Computed values

Mn$_{4}$CoAu (space group P4$_{2}$/mmc)
functional: r2SCAN
magnetization M: 0.00 μB/atom

V3FeNi2Si3 (space group Amm2), (122) surface
functional: r2SCAN
surface energy: 2.36 J m⁻²